Computed values

With HSE06, we obtain for Cs2IBr3F2 (I4mm) an electron effective mass m* of 0.47 m0.
Calculations on AuRh3La2 (R-3m) with r²SCAN yield a lattice constant a of 5.538 angstrom and a c-axis length of 13.18 angstrom.
With B3LYP, we obtain for ordered Bi2Se0.5Te2.5 (P2/m) an onset of the high-absorption region (α ≥ 10/μm) of 1.820 eV, a reflectance (589 nm) of 56.04 %, a refractive index n (λ = 589 nm) of 6.642, a refractive index n (λ = 193 nm) of 0.634 and an extinction coefficient at 193 nm of 1.406.
With PBEsol, we obtain for Al2Co3Mo3(10-10) (R32) (4.0 Å thick) a surface energy σ of 2.4 J m⁻².
Calculations on monoclinic lanthanum orthotantalate(001) (P2_1/c) (3.8 Å thick) with MACE-MPA-0 (machine-learned potential) yield a surface energy σ of 0.7 J m⁻².
With HSE06, we obtain for neutral interstitial La (La_{i}) in Sn3Pd2IrLa3 (P-62m) (27-atom cell, μ_i = μ_i(pure element)) (remark: doubtful: it includes the strain energy of another functional's geometry) a formation enthalpy of 5.3 eV.
Calculations on neutral interstitial Ru (Ru_{i}) in CoRuTa2Si2 (R-3m) (supercell size: 24 atoms) with r²SCAN yield a largest host-atom relaxation distance of 0.379 angstrom.
With vdW-DF-cx, we obtain for Zn3Ag9La (P-1) a DOS within ~0.4 eV of E_F of 0.404 states/eV per atom.
Calculations on Ag4BaAs2(001) (P4_2/mnm) (8.6 Å thick) with HISS yield a DOS within ~0.2 eV of E_F of 0.204 states/eV per atom.
With optPBE-vdW, we obtain for Pt3Cu7 (C2/m) (remark: doubtful: it includes the strain energy of another functional's geometry) a formation energy from the elements of -0.1 eV per atom.
With r2SCAN+D3(BJ)-ATM, we obtain for C-site P (PC) in Sc5C (R-3m) (1 of 4 replaced) an energy of substitution of -0.6 eV.
Calculations on ZnRh2Y2(100) (Immm) (10.2 Å thick) with HISS yield a calculated bandgap of 0.0 eV.